{"formula": "TiRh8", "sg": "I4/mmm", "xc": "DFT-r2SCAN", "mean energy of a set of vacancies [eV]": 2.05}
{"formula": "La2Cu2In", "sg": "P4/mbm", "xc": "DFT-r2SCAN", "mean energy of a set of vacancies [eV]": 1.38}
{"formula": "orthorhombic CoFe14Tc", "sg": "Cmmm, orthorhombic", "xc": "DFT-r2SCAN", "mean energy of a set of vacancies [eV]": 1.42}
{"formula": "tetragonal ZnNi", "xc": "DFT-r2SCAN", "mean energy of a set of vacancies [eV]": 1.26}